{"formula": "molybdenum", "sg": "Im-3m", "case": "(100) cleavage with H occupying interstitial sites on the fracture plane, H coverage of the plane 20.14 atoms nm⁻² or 2 per primitive 1×1 cell, no net cell charge, cleavage through a 1.58 Å interlayer gap", "xc": "DFT (r2SCAN)", "remark": "not checked against measurements; may depend on the slab's thickness; r2SCAN probably overstates the clean faces' magnetism", "Griffith work of fracture after relaxation (both fracture surfaces together) [J m⁻²]": 3.86}
{"formula": "isolated Fe⁰–Ga⁰ atom pair", "case": "state: lowest found, energy reference: free atoms", "xc": "scalar-relativistic Hartree-Fock", "remark": "not checked against measurements", "E_int at R = 1.2 Å [eV]": 42.18, "E_int at R = 1.3 Å [eV]": 27.92, "E_int at R = 1.4 Å [eV]": 18.77, "E_int at R = 1.5 Å [eV]": 12.92, "E_int at R = 1.6 Å [eV]": 8.864, "E_int at R = 1.8 Å [eV]": 4.353}